Calculated properties

* P4W [C2/m, No. 12]: PET-OMat-S (machine-learned potential) formation energy -0.21 eV per atom
* NiCuIn4 [P4/mmm]: rev-vdW-DF2 (remark: doubtful: it includes the strain energy of another functional's geometry) formation energy -0.06 eV per atom
* AgLiS [F-43m, No. 216]: HSE06 formation energy -0.77 eV per atom
* BaBrI [Pnma, No. 62]: PET-OMat-S (machine-learned potential) formation energy -2.18 eV per atom
* HgPb3Te4 [P4/mmm, No. 123]: mBEEF formation energy -0.29 eV per atom
* Bi2SSe2 [C2/m, No. 12]: HSE06+D3(BJ) formation energy -0.39 eV per atom
* MoNi [Pmma]: PBEsol formation energy -0.04 eV per atom
* MgPb3SnTe5 [R3m, No. 160]: rev-vdW-DF2 formation energy -0.50 eV per atom
* ZrSn7O16 [P1]: r²SCAN formation energy -1.97 eV per atom
* IrRuW2 [I4/mmm, No. 139]: LDA formation energy -0.14 eV per atom
* AlCa2Si [Cmcm, No. 63]: r2SCAN+D3(BJ)-ATM formation energy -0.41 eV per atom
* IrPSe [Pmn21]: PET-OMat-S+D3(BJ) (machine-learned potential) formation energy -0.65 eV per atom
* BaS3Si [C2/m, No. 12]: AM05 (remark: doubtful: it includes the strain energy of another functional's geometry) formation energy -1.30 eV per atom
* Tl2Se3 [C2/c]: PET-MAD-S 1.6 (machine-learned potential) formation energy -0.14 eV per atom
* B4HfY [Immm, No. 71]: r²SCAN formation energy -0.82 eV per atom
* Ag2Cd2ClI5 [Cm, No. 8]: PET-OMAD-S (machine-learned potential) (remark: doubtful: it relaxed to a cell whose proportions differ from the given one's by over 8%) formation energy -0.58 eV per atom